Simulation summary

Crystal & Symmetry & Functional & Mean distance from the Ni site to its 4 nearest neighbours [Å] \\
\hline
NiSi & C2/m & PBEsol & 2.290 \\